First-principles data

crystal, system, method, Hirshfeld charge of Cu in the first product [e], r(H-H) for the newly formed bond in product 2 [Å], Mayer bond order (MBO) of the H–H bond formed in the second product
gas-phase abstraction Cu(hfac)(vtms) + H → Cu(Si(CH2)(CH3)2(CHCH2))(hfac) + H2, "hfac: hexafluoroacetylacetonate, vtms: vinyltrimethylsilane, SiC5H12", ωB97X-D3(BJ), 0.54, 0.76, 1.00